formula; case; method; remark; Ti 2p3/2 core-electron binding energy (CEBE) from EF on a scale anchored to one measured line [eV]
bare TiN(100); "surface Ti atom (bonded to 5 N, and to N of the adsorbate; 0.1 Å below the adsorbate-free surface's top heavy atom) beside intact adsorbed BuNH2, coverage 0.86 per nm²"; RPBE ΔSCF on r2SCAN+rVV10 geometries; "its lab check passed, but had no case like this; its calibration, in a metal, may not carry over"; 454.87
bare (001) surface of C54-TiSi₂; "surface Ti atom (bonded to 8 Si, and to N of the adsorbate; 0.1 Å above the adsorbate-free surface's top heavy atom; one of 2 alike) beside reacted SiH2(NHtBu)2 (split into C8H21N2Si (on Si and Ti) and H (on Si)), coverage 0.64 per nm²"; PBEsol ΔSCF on r2SCAN+rVV10 geometries; "its lab check passed, but had no case like this; the thin slab distorts; the surface is metastable, as it has a lower form; its calibration, in a metal, may not carry over; other products may be lower"; 454.04